Q: What does HSE06 ΔSCF on r2SCAN+rVV10 geometries give for a C atom (in C4H10Ga; bonded to 3 H and C; 2.2 Å above the adsorbate-free surface's top heavy atom) of the adsorbed product of the step GaEt3 → GaEt2* + Et* on bare monoclinic HfO2(-111) (coverage 0.76 per nm²) (remark: its lab check passed, but had no case like this; the product may have lower forms)?
A: The core-level C 1s binding energy (from the vacuum level of the adsorbate-free surface, calibrated to one measured line) is 289.68 eV.

Task: estimate the RPBE on rescaled r2SCAN geometries result for an unsupported (111) film with a thickness of 0.69 nm, made of cubic Al2 Au1 (space group Fm-3m) (slab of 6 atomic planes cleaved to leave Al 0.87 Å above the underlying Au plane on each face, conduction along [10-1] at 300 K) (remark: not checked against measurements).
Answer: ballistic conductance per width (Fermi level shifted by -0.2 eV) 6.83 G₀/nm, ballistic conductance per width (Fermi level shifted by -0.1 eV) 6.00 G₀/nm, ballistic conductance per width (Fermi level shifted by +0.1 eV) 7.67 G₀/nm and ballistic conductance per width (Fermi level shifted by +0.2 eV) 6.65 G₀/nm

Q: What does HSE06 on r2SCAN geometries give for a Ga atom (bonded to 5 O; 3.72 Å from the defect) at an O vacancy holding one H (charge -1; as H on metal; the missing O was bonded to 1 In and 2 Zn; nearest metals Zn at 1.7 Å, Zn at 1.9 Å, In at 2.3 Å, Ga at 3.3 Å and Ga at 3.7 Å) in In-Ga-Zn oxide (amorphous, 1:2:1 metal atomic ratio) (remark: such values missed their lab check; a learned potential made the glass; metals trap two of the electrons, and in HSE06 such forms are almost never as stable as charge +1)?
A: The quadrupole coupling C_Q of ⁷¹Ga is 10.8 MHz.

Task: estimate the PBEsol ΔSCF on r2SCAN+rVV10 geometries result for a Br atom (bonded to Si of the surface; one of 2 alike) of reacted Br2 (split into 2 × Br (on Si)) on Si(100)-(2×1) slab with one OH at the same end of every dimer in a row and one H at the opposite end (areal coverage of 0.85 per square nanometer) (remark: its lab check passed, but had no case like this; the surface is metastable, as it has a lower form; other products may be lower).
Answer: core-level Br 3d5/2 binding energy (from the vacuum level of the adsorbate-free surface, calibrated to one measured line) 73.93 eV

Task: estimate the r2SCAN with a full core hole result for an O atom (neighbours Zn at 1.96 Å (which has 4 O), Zn at 1.97 Å (3 O), Zn at 2.05 Å (4 O), Zn at 2.09 Å (4 O); 2.95 Å from the defect) at an O vacancy (charge 0; the missing O was bonded to 2 Ga and 1 Zn; nearest metals Ga at 1.6 Å, Ga at 1.8 Å, Zn at 2.5 Å, Zn at 3.0 Å and Zn at 3.4 Å) in amorphous Ga-Zn oxide (Ga:Zn = 1:5) (remark: such values missed their lab check; a learned potential made the glass).
Answer: shift of the onset of the O K-edge absorption (relative to the same atom without the defect) -0.13 eV and shift of the centroid of the O K-edge absorption (relative to the same atom without the defect) -0.01 eV

Q: What does RPBE//rev-vdW-DF2 give for the reaction ZrCp2Cl* → ZrCpCl* + (Cp)* on Si-terminated ZrSi2(021) (axes c < a < b) (remark: this method puts whole depositions too far uphill)?
A: The reaction energy (each species adsorbed separately) is -0.22 eV.

Task: estimate the PBE0-D3(BJ)//ωB97X-D3(BJ) result for the gas-phase ion-pair formation e⁻ + AsMe2(OiPr) → AsMe(OiPr)⁺ + CH3⁻ + e⁻ (remark: not checked against measurements).
Answer: thermochemical threshold energy at 0 K 9.84 eV

Task: estimate the rev-vdW-DF2 result for the reaction Al(Me-amd)(CH3)2* → Al(CH3)2* + Me-amd* on Al/Cu-terminated θ-CuAl2(101) (Me-amd: N,N'-dimethylacetamidinate) (remark: this method missed its lab check; the top lies below the separated reactants or products).
Answer: activation barrier from the adsorbed reactant 0.12 eV and energy of the transition state relative to the gas-phase reactant -1.25 eV

Task: estimate the r²SCAN result for a Ni interstitial in trigonal YOF.
Answer: Bader charge of the Ni atom (defect charge +4) 1.33 e, Bader charge of the Ni atom (defect charge +3) 1.20 e, Bader charge of the Ni atom (defect charge +2) 1.07 e, Bader charge of the Ni atom (defect charge +1) 0.73 e, Bader charge of the Ni atom (defect charge 0) 0.23 e and Bader charge of the Ni atom (defect charge -2) -0.55 e

Task: estimate the RPBE on r2SCAN geometries result for an La atom dissolved interstitially in amorphous Ta4N (starting positions at the largest voids, after relaxation, mean over sites) (remark: the same calculation in r2SCAN missed its lab check; a learned potential made the glass; single hops understate the barrier to diffusion).
Answer: barrier of the easiest single hop 3.14 eV and solution energy at the easiest hop's saddle (against bulk La) 5.21 eV

Q: What does r²SCAN give for diffusion of the pair of substitutional C and a vacancy on Si sites along the (110) twin boundary in MnP-type NiSi (remark: not checked against measurements)?
A: The migration barrier (along [001]) is 1.47 eV, the migration barrier (along [1-10]) is 1.47 eV, the migration barrier in the easiest direction minus the bulk's is 0.63 eV and the migration barrier in the easiest direction minus the bulk's, plus the segregation energy is -1.06 eV.

Q: What does r2SCAN+rVV10//rev-vdW-DF2 give for WCl6* dissociation to WCl5* + Cl* over Si-precovered, Si-terminated tetragonal WSi2(112) (14.5 adatoms/nm²) (in-plane cell area 1.24 nm²) (remark: the same calculation in rev-vdW-DF2 missed its lab check on clean surfaces' barriers; the layer rearranges into a lower form than its reference; an adsorbed state may be short-lived; the search may have missed a lower arrangement of the layer)?
A: The activation barrier from the adsorbed reactant is 0.03 eV.

Q: What does binary-encounter-Bethe (BEB) theory on G0W0 levels//ωB97X-D3(BJ) give for gaseous YCl3(NCMe) (name: (acetonitrile)trichloroyttrium) (remark: not checked against measurements)?
A: The total electron-impact ionization cross section at 12 eV is 0.791 Å², the total electron-impact ionization cross section at 15 eV is 4.00 Å², the total electron-impact ionization cross section at 20 eV is 8.89 Å², the total electron-impact ionization cross section at 30 eV is 15.4 Å², the total electron-impact ionization cross section at 50 eV is 20.5 Å² and the total electron-impact ionization cross section at 70 eV is 21.4 Å².

Q: What does rev-vdW-DF2 on r2SCAN+rVV10 geometries give for free-standing graphene with a trivacancy (69 sheet atoms per periodic cell)?
A: The net spin moment is 1 μB.

Task: estimate the HSE06 result for a Si vacancy near the interface of HfO2 on Si(001) (3.0 Å into the Si from interface 2, the lower (001) face of Si against HfO2, at a site bonded to 4 Si) (remark: one site in one model; shallow levels aren't counted; a nearby site is lower; a lower state of another sort isn't counted; a broken-symmetry spin state).
Answer: stable charge with the Fermi level at the VBM of Si 1 e and stable charge with the Fermi level at the CBM of Si -1 e

Task: estimate the PBEsol on rescaled r2SCAN geometries result for an unsupported (111) film with a thickness of 1.18 nm, made of cubic Mo (space group Im-3m) (slab of 13 atomic layers, ordered F adlayer (5.8 atoms/nm²) on the top surface, 300 K, transport along [10-1]) (remark: not checked against measurements).
Answer: ballistic conductance per width (Fermi level shifted by -0.2 eV) 6.84 G₀/nm, ballistic conductance per width (Fermi level shifted by -0.1 eV) 7.04 G₀/nm, ballistic conductance per width (Fermi level shifted by +0.1 eV) 6.78 G₀/nm and ballistic conductance per width (Fermi level shifted by +0.2 eV) 4.93 G₀/nm

Q: What does r2SCAN with HSE06 band edges give for a Ni interstitial in B-Nb2O5 (space group C2/c) (best-case growth conditions for incorporation, μ_Ni = 0 eV with the elemental standard state as zero) (remark: a lower state may be missing; not checked against measurements)?
A: The formation energy with Fermi level at valence band top (charge +4) is -8.72 eV, the formation energy with Fermi level at valence band top (charge +3) is -7.35 eV, the formation energy with Fermi level at valence band top (charge +2) is -5.83 eV, the formation energy with Fermi level at valence band top (charge +1) is -2.25 eV, the formation energy with Fermi level at valence band top (charge 0) is 1.53 eV and the formation energy with Fermi level in mid gap is -1.77 eV.

Q: What does r2SCAN with HSE06 band edges give for an Ag interstitial in tetragonal PbTiO3 (remark: a lower state may be missing; such peaks were too low in GaN)?
A: The emission peak if radiative (electron capture at charge +3) is 1.42 eV.

Task: estimate the HSE06 on r2SCAN+rVV10 geometries result for perovskite SrHfO3 with 1 Bi_Sr and 1 Li_Sr substitutions in 8 formula units (cell relaxed to zero stress, most favorable configuration found, in space group Pm) (remark: not checked against measurements).
Answer: theoretical band gap 5.48 eV

Q: What does RPBE//rev-vdW-DF2 give for the reaction Ru(C6H6)(tmm)* → Ru(CH2C(CH)CH2)(C6H6)* + H* on Ru(0001) precovered with 7.5 NH per nm² (1.59 nm² cell, tmm: trimethylenemethane) (remark: the layer has a lower arrangement that the search missed; any barrier to entering the layer is left out)?
A: The energy of the transition state relative to the gas-phase reactant is 1.89 eV.

Q: What does r2SCAN with HSE06 band edges give for a N interstitial in rhombohedral BaTiO3 (best-case growth conditions for incorporation, μ_N = -1.03 eV with the elemental standard state as zero) (remark: a lower state may be missing; not checked against measurements)?
A: The formation energy with Fermi level in mid gap is 5.64 eV.

Task: estimate the r²SCAN result for a free-standing [001] NW (diameter 0.64 nm) of orthorhombic Al1 Cu3 (space group Pmmn) (with a the shorter of a and b, 12 atoms per period, composition Al3Cu9, 300 K, current flowing along the wire) (remark: not checked against measurements; partly reconstructed from the ideal cut; another spin state competes).
Answer: ballistic conductance 3.92 G₀, ballistic conductance per cross-sectional area 0.942 ×10¹⁵ S/m², ratio to the bulk's ballistic conductance per area 0.998 and ratio to the bulk's conductivity (at the same constant relaxation time) 0.652

Task: estimate the LAK on r2SCAN geometries result for a Ga atom (neighbours O at 1.94, 1.94, 1.97, 2.00 and 2.26 Å; H at 1.65 Å; nearest metal Ga at 2.89 Å; 1.65 Å from the defect) at interstitial H (charge -1; as H on metal; nearest metals Ga at 1.6 Å, Ga at 1.7 Å, Ga at 2.7 Å, Ga at 3.1 Å and Ga at 3.1 Å) in amorphous In-Ga oxide (In:Ga = 1:5) (remark: such values missed their lab check; a learned potential made the glass; usually not the lowest form at this charge; the sign means little, as η is near 1).
Answer: quadrupole coupling C_Q of ⁷¹Ga 10.0 MHz and field-gradient asymmetry η 0.87

Task: estimate the HSE06-D3(BJ)//r2SCAN+rVV10 result for the reaction O-H* + NbF5 → O-NbF4* + HF (first ligand exchange) on hydroxylated α-Al2O3(0001) with 15.3 bridging OH per nm² (in-plane supercell area of 1.37 nm²).
Answer: lowest unoccupied level of the slab (after the step, with any gaseous product gone, relative to vacuum) -2.31 eV